Simulation summary

## Cd3HgZn2Te3Se3 (Cm, no. 8)
r2SCAN+SOC results
energy of mixing from Cd3HgZn2Te6 and Cd3HgZn2Se6 in the Cm structure: 12.54 meV/atom